Li4NiFe3(PO4)4 in #6 by r²SCAN+U -> ΔE_f -2.34 eV per atom